Task: estimate the r2SCAN+rVV10 result for the band of the symmetric C-H stretch of CH3 bonded to Ge (one mode per cell) at the reacting site after the step SiH3CH3(g) → SiH3* + CH3* (at the two atoms of one dimer (bare Ge and bare Ge)) on Si(001)-2×1 with adsorbed H on all spectator sites (cell area 2.4 nm²) (remark: the product may have lower forms).
Answer: harmonic vibrational wavenumber ν̃ 3028 cm⁻¹, fundamental frequency in the Morse oscillator model 2899 cm⁻¹ and harmonic vibrational frequency upon H-to-D isotopic substitution 2169 cm⁻¹

Q: What does r2SCAN meta-GGA give for the B_Si-P_Si complex in alpha-quartz silica (charge 0, C1 symmetry, local vibrational mode: the 2nd highest of 6) (remark: its lab check passed, but had no case like this)?
A: The ω_harm is 1321 cm⁻¹ and the mode wavenumber in the harmonic approximation (defect B as B-10 rather than B-11) is 1353 cm⁻¹.